First-principles data

Crystal	Space group	System	observed	Method	Remark	Result
Nb3Be3C	Fd-3m, cubic	-	-	DFT-r2SCAN	-	shear modulus 124 GPa; modulus of elasticity 290 GPa
Pt2Al3	P-3m1	(0001) surface	-	r²SCAN+rVV10	-	vacuum work function 4.35 eV
MgCd2Se3	Imm2, orthorhombic	-	-	DFT-HSE06	-	calculated minimum vertical gap between the valence and conduction bands 2.16 eV; calculated Eg (with SOC) 2.04 eV
Mn5Si(1 0 1) surface	C2/m, monoclinic	-	-	DFT-r2SCAN	-	vacuum work function 4.09 eV
Ag2Ga	P-62m	(11-21) surface	-	DFT-r2SCAN	on the AgGa side of (11−21), O next to Ag, H to Ag and Ga	r2SCAN dissociative adsorption energy of H2O (adjacent fragments) 0.57 eV
A15 Mo3Ir	-	-	-	revTPSS	-	formation energy -0.08 eV/atom
arsenopyrite-type RuSbTe	P21/c, monoclinic	-	band gap = 0.5 eV, density = 8.87 g/cm³ (arsenopyrite type, 298 K, X-ray density)	r²SCANh	-	calculated minimum vertical gap between the valence and conduction bands 1.35 eV; density ρ 8.82 g/cm3; E_compound − E_competing phases 23 meV per atom
Sc7CrHf16N16	Fmmm, orthorhombic	-	-	DFT-r2SCAN	-	K0 177 GPa
Y3Ag4Al4	Immm, orthorhombic	-	-	DFT-r2SCAN	-	net magnetization 0.00 Bohr magnetons per atom
Ba5Ga6O14	Cmc21, orthorhombic	-	-	r²SCANh	-	volume per atom 16.1 Å³/atom
La2SbN	Cmce, orthorhombic	-	-	r²SCAN+rVV10	-	formation energy -1.61 eV/atom
rock-salt argentous fluoride(3 3 1) surface	-	-	-	DFT-r2SCAN	-	surface energy 0.39 J/m2
LiTi2N3	Immm, orthorhombic	-	-	DFT-r2SCAN	-	shear modulus 152 GPa; modulus of elasticity 370 GPa
ZrAu	P4/mmm	(211) surface	-	r²SCAN+rVV10	-	surface energy 1.79 J/m2
Bi2OSe2	P4/nmm, tetragonal	Ga substitutional on Bi	-	r²SCAN+rVV10, against HSE06's band edges	-	acceptor charge transition level referenced to the VBM 0.85 eV; depth of the deepest CTL from the closest band edge 0.25 eV
Co17Ni12	I-43m, cubic	-	-	DFT-r2SCAN	-	ΔE for the lowest-energy site swap of two unlike atoms -0.20 eV